Simulation summary

amorphous phase of In-Ga-Zn-O with 3:1:1 cation stoichiometry, O atom (neighbours Ga at 1.93 Å (which has 5 O), Zn at 1.96 Å (4 O), Zn at 2.02 Å (4 O), In at 2.20 Å (4 O); 3.29 Å from the defect) at an O vacancy holding one H (charge -1; as H on metal; the missing O was bonded to 3 In; nearest metals In at 1.8 Å, In at 2.0 Å, In at 2.5 Å, Zn at 2.6 Å and In at 3.6 Å) by HSE06 ΔSCF on r²SCAN geometries (remark: not checked against measurements; a learned potential made the glass; metals trap two of the electrons, and in HSE06 such forms are almost never as stable as charge +1; without the cell's charged background, about 0.2 eV higher per unit of positive charge) -> O 1s core-level binding energy shift relative to the O average in the defect-free film -0.55 eV
zinc-blende SiC, Sc_C defect, q = +1, off-site relaxation to a geometry resembling Sc_i + neighboring vacancy, w/o free-carrier scattering by r²SCAN + T-matrix and Boltzmann transport (remark: this method missed its lab check on dopants that give free carriers; the defect's scattering is probably a little low; may not be converged in the phonon mesh) -> phononic thermal conductivity at room temperature with 1 × 10¹⁷ defects per cubic centimeter 503 W/(m K), lattice thermal conductivity κL (300 K, 1e18 defects/cm³) 483 W/(m K), kL (300 K, defect conc. 1e19 cm⁻³) 375 W/(m K), 300 K lattice thermal conductivity at a defect density of 1E20 cm-3 197 W/(m K)
incoming O atom adsorbed on Mo(110) with 1.7 C₆H₆ per nm² already on the surface, A = 1.75 nm² by rev-vdW-DF2 (remark: this method missed its lab check on clean surfaces) -> formation energy relative to H₂O(g) and H₂(g) -1.86 eV
clean p(2×2)-reconstructed Si(100) surface with asymmetric (buckled) dimers after uptake of 1.7 F atoms/nm², removal of one surface atom as SiF2(g), cell area 1.18 nm² by r²SCAN+rVV10 (remark: not checked against measurements; an upper bound) -> removal energy at the easiest site found, with any ligands taken from the surface 4.80 eV
dissociation step *cyclo[C(CH₂CH₃)(SiCl₃)CHCHCHCH] → *C5H4Et + *SiCl₃ on RuSi(110) (CsCl prototype, Ru/Si-terminated) by r²SCAN+rVV10//rev-vdW-DF2 (remark: the same calculation in rev-vdW-DF2 missed its lab check; a much lower path may exist) -> reaction barrier measured from the adsorbed reactant 1.46 eV, transition-state energy referenced to the vapour-phase reactant 0.38 eV
surface step BH₃* + F* → BH₂* + HF* on an Ir(111) slab carrying 7.8 preadsorbed F atoms per nm², A = 1.03 nm² by optB88-vdW//rev-vdW-DF2 (remark: the same calculation in rev-vdW-DF2 missed its lab check on clean surfaces' barriers) -> E_act vs. separately adsorbed reactants 0.62 eV, change in apparent activation energy relative to the clean surface, both measured from the gas phase 0.08 eV
one H dopant at a first-layer W lattice site of the W(110) slab, H sits at the side of the vacancy, whose formation is included by rev-vdW-DF2 (remark: this method missed its lab check on pure metals; metastable, as the impurity lies lower away from the site) -> substitution energy (H taken from gaseous ½ H2, W returned to solid W) 1.03 eV, impurity segregation energy, E(this site) − E(same site type 4.4 Å deep) -1.98 eV
lanthanum-substituted tetragonal ZrO₂ (P42/nmc) with a cation doping level of 12.5%, a compensating vacancy concentration of 3.12% of O sites and sequential dopant filling of adjacent cation layers parallel to (010) of the ferroelectric phase, Zr₂₈La₄O₆₂ supercell, zero stress by r²SCAN+rVV10 (remark: not checked against measurements; the tetragonal cell is distorted, and is tetragonal only on average) -> minimum pseudocubic lattice parameter 5.161 Å, intermediate pseudocubic lattice constant 5.181 Å, longest pseudocubic axis 5.206 Å